Computed values

With B2GP-PLYP-D3(BJ)//ωB97X-D3(BJ), we obtain for the gas-phase dissociative ionization e⁻ + MoCl2(NMe2) → MoCl2 + NMe2⁺ (rearranged) + 2 e⁻ (remark: not checked against measurements) a thermodynamic threshold (T = 0 K) of 9.29 eV.

Calculations on a Ga atom (bonded to 4 O; 2.37 Å from the defect) at an O vacancy (charge 0; the missing O was bonded to 2 Ga and 1 Zn; nearest metals Zn at 1.5 Å, Ga at 1.9 Å, Ga at 2.4 Å, Zn at 3.2 Å and Zn at 3.4 Å) in Ga-Zn-O in the amorphous phase (Ga:Zn at. ratio 1:2) with r2SCAN (remark: not checked against measurements; a learned potential made the glass; with the core hole its sign may differ) yield an initial-state ΔBE(Ga 1s) vs. the Ga mean in the defect-free film of 0.57 eV and a Ga 1s binding energy shift in the initial-state approximation, relative to the same atom without the defect of 0.09 eV.

Calculations on an O atom (bonded to 2 Ga and 1 Zn at 1.83 to 1.97 Å) in a-InGaZnO (In:Ga:Zn = 1:3:2) (quenched structure 6, no defects) with HSE06 on r²SCAN geometries (remark: such values missed their lab check; a learned potential made the glass) yield a C_Q (e²qQ/h) of ¹⁷O of 4.87 MHz.

With HSE06 on r²SCAN geometries, we obtain for GaAlAs2 (P-4m2) with Te on 3.12% of the As sites (6.8×10²⁰ cm⁻³) (ordered alloy, periodic array of neutral dopants, at the undoped r2SCAN lattice, no spin-orbit coupling) (remark: not checked against measurements) a free electrons per dopant of 1 and a calculated bandgap of the undoped material of 1.825 eV.